DFT results

amorphous Ga-Zn oxide (Ga:Zn = 2:1), O atom (bonded to 2 Ga and 2 Zn; 3.00 Å from the defect) at an O vacancy (charge +2; the missing O was bonded to 2 Ga and 1 Zn; nearest metals Ga at 1.9 Å, Ga at 2.0 Å, Zn at 2.0 Å, Zn at 3.2 Å and Ga at 3.3 Å) by LAK on r2SCAN geometries (remark: such values missed their lab check; a learned potential made the glass; includes a lasting rearrangement of the glass; the sign means little, as η is near 1) -> nuclear quadrupole coupling constant C_Q of ¹⁷O 1.93 MHz
amorphous oxide of In and Zn in the atomic ratio 1:1, O atom (bonded to 2 In and 1 Zn; 3.85 Å from the defect) at an O vacancy (charge +2; the missing O was bonded to 1 In and 2 Zn; nearest metals Zn at 2.0 Å, Zn at 2.1 Å, In at 2.2 Å, Zn at 3.4 Å and Zn at 3.6 Å) by LAK on r2SCAN geometries (remark: such values missed their lab check; a learned potential made the glass) -> nuclear quadrupole coupling constant C_Q of ¹⁷O 2.79 MHz
amorphous In-Zn oxide (In:Zn = 1:5), O atom (bonded to 4 Zn; 2.61 Å from the defect) at an O vacancy holding one H (charge +1; as H on metal; the missing O was bonded to 4 Zn; nearest metals Zn at 1.9 Å, Zn at 2.0 Å, Zn at 2.2 Å, Zn at 2.3 Å and Zn at 2.7 Å) by LAK on r2SCAN geometries (remark: such values missed their lab check; a learned potential made the glass) -> nuclear quadrupole coupling constant C_Q of ¹⁷O -3.10 MHz
amorphous In-Ga oxide (In:Ga = 3:1), O atom (bonded to 2 In and 1 Ga; 3.70 Å from the defect) at interstitial H (charge -1; as a hydroxyl; nearest metals Ga at 2.4 Å, In at 2.6 Å, In at 2.7 Å, In at 2.8 Å and In at 2.9 Å) by LAK on r2SCAN geometries (remark: such values missed their lab check; a learned potential made the glass; metals trap two of the electrons, and in HSE06 such forms are almost never as stable as charge +1; includes a lasting rearrangement of the glass) -> nuclear quadrupole coupling constant C_Q of ¹⁷O 4.58 MHz
non-crystalline In–Ga–Zn oxide with [In]:[Ga]:[Zn] = 1:1:2, O atom (bonded to 2 Ga and 1 Zn; 2.76 Å from the defect) at an O vacancy holding one H (charge +1; as H on metal; the missing O was bonded to 2 Ga and 1 Zn; nearest metals Ga at 1.7 Å, Zn at 2.1 Å, Ga at 2.4 Å, Zn at 3.5 Å and Zn at 3.6 Å) by HSE06 on r2SCAN geometries (remark: such values missed their lab check; a learned potential made the glass) -> nuclear quadrupole coupling constant C_Q of ¹⁷O 5.49 MHz
amorphous oxide of In and Ga in the atomic ratio 1:1, O atom (bonded to 3 Ga; 3.14 Å from the defect) at an O vacancy holding two H (charge 0; as two H on metals; the missing O was bonded to 3 Ga; nearest metals Ga at 1.6 Å, Ga at 2.1 Å, Ga at 2.4 Å, In at 3.3 Å and Ga at 3.4 Å) by LAK on r2SCAN geometries (remark: such values missed their lab check; a learned potential made the glass; includes a lasting rearrangement of the glass) -> nuclear quadrupole coupling constant C_Q of ¹⁷O 4.83 MHz
amorphous oxide of Ga and Zn in the atomic ratio 5:1, O atom (bonded to 2 Ga and 1 Zn; 3.36 Å from the defect) at two interstitial H from a split H2 (charge 0; as one H on metal and a hydroxyl; the metals nearest to either H are Ga at 1.6 Å, Ga at 2.4 Å, Ga at 2.5 Å, Zn at 2.8 Å and Ga at 3.0 Å) by LAK on r2SCAN geometries (remark: such values missed their lab check; a learned potential made the glass) -> nuclear quadrupole coupling constant C_Q of ¹⁷O 4.87 MHz
amorphous In-Ga-Zn oxide (In:Ga:Zn = 2:1:2), O atom (bonded to 1 Ga and 3 Zn at 1.88 to 2.06 Å), defect-free, quenched sample 5 by LAK on r2SCAN geometries (remark: such values missed their lab check; a learned potential made the glass; the sign means little, as η is near 1) -> nuclear quadrupole coupling constant C_Q of ¹⁷O 2.90 MHz
non-crystalline In–Ga–Zn oxide with [In]:[Ga]:[Zn] = 2:3:1, O atom (bonded to 1 In and 2 Zn; 3.09 Å from the defect) at an O vacancy (charge +2; the missing O was bonded to 2 In and 2 Ga; nearest metals Ga at 2.4 Å, In at 2.5 Å, Ga at 2.6 Å, In at 2.9 Å and In at 3.6 Å) by r2SCAN (remark: such values missed their lab check; a learned potential made the glass) -> nuclear quadrupole coupling constant C_Q of ¹⁷O -4.95 MHz, quadrupole asymmetry parameter η 0.66
amorphous In-Ga-Zn oxide (In:Ga:Zn = 3:2:1), O atom (bonded to 1 In and 2 Ga; 3.18 Å from the defect) at an O vacancy (charge 0; the missing O was bonded to 4 In; nearest metals In at 1.7 Å, In at 2.1 Å, In at 2.1 Å, In at 2.3 Å and Ga at 3.3 Å) by r2SCAN (remark: such values missed their lab check; a learned potential made the glass) -> nuclear quadrupole coupling constant C_Q of ¹⁷O 4.34 MHz, quadrupole asymmetry parameter η 0.52
amorphous In-Ga oxide (In:Ga = 1:2), O atom (bonded to 2 In and 1 Ga at 1.80 to 2.11 Å), defect-free, quenched sample 8 by r2SCAN with semicore states (remark: such values missed their lab check; a learned potential made the glass) -> nuclear quadrupole coupling constant C_Q of ¹⁷O 6.09 MHz
amorphous oxide of In and Ga in the atomic ratio 2:1, O atom (bonded to 4 In; 2.41 Å from the defect) at interstitial H (charge +1; as a hydroxyl; nearest metals Ga at 2.2 Å, Ga at 2.5 Å, In at 2.7 Å, In at 2.8 Å and Ga at 2.8 Å) by HSE06 on r2SCAN geometries (remark: such values missed their lab check; a learned potential made the glass) -> nuclear quadrupole coupling constant C_Q of ¹⁷O 2.71 MHz
amorphous In-Ga-Zn oxide (In:Ga:Zn = 3:1:2), O atom (bonded to 1 In, 1 Ga and 1 Zn; 3.32 Å from the defect) at interstitial H (charge -1; as a hydroxyl; nearest metals Ga at 2.3 Å, Zn at 2.5 Å, In at 2.6 Å, In at 2.8 Å and Zn at 2.8 Å) by HSE06 on r2SCAN geometries (remark: such values missed their lab check; a learned potential made the glass; it may ionize in a larger cell; metals trap two of the electrons, and in HSE06 such forms are almost never as stable as charge +1) -> nuclear quadrupole coupling constant C_Q of ¹⁷O 4.27 MHz
non-crystalline In–Ga–Zn oxide with [In]:[Ga]:[Zn] = 2:1:3, O atom (bonded to 1 In and 3 Zn; 3.05 Å from the defect) at an O vacancy (charge 0; the missing O was bonded to 3 In and 1 Zn; nearest metals In at 2.2 Å, In at 2.3 Å, Zn at 2.4 Å, Zn at 3.2 Å and Zn at 3.2 Å) by r2SCAN (remark: such values missed their lab check; a learned potential made the glass; it may ionize in a larger cell; includes a lasting rearrangement of the glass; the sign means little, as η is near 1) -> nuclear quadrupole coupling constant C_Q of ¹⁷O -1.29 MHz, quadrupole asymmetry parameter η 1
non-crystalline In–Ga–Zn oxide with [In]:[Ga]:[Zn] = 5:1:3, O atom (bonded to 2 In and 2 Zn; 2.55 Å from the defect) (the lower in coupling of 2 such) at an O vacancy with one H 3.0 Å away (charge -1; as H on metal; the missing O was bonded to 1 Ga and 2 Zn; the metals nearest to the vacant site are Ga at 1.6 Å, Zn at 1.7 Å, Zn at 2.0 Å, Zn at 3.0 Å and Zn at 3.2 Å) by HSE06 on r2SCAN geometries (remark: such values missed their lab check; a learned potential made the glass; it may ionize in a larger cell; metals trap two of the electrons, and in HSE06 such forms are almost never as stable as charge +1) -> nuclear quadrupole coupling constant C_Q of ¹⁷O 1.50 MHz
non-crystalline In–Ga–Zn oxide with [In]:[Ga]:[Zn] = 3:1:1, O atom (bonded to 3 In at 2.05 to 2.09 Å), melt-quench model no. 5, without defects by r2SCAN with semicore states (remark: such values missed their lab check; a learned potential made the glass) -> nuclear quadrupole coupling constant C_Q of ¹⁷O 4.86 MHz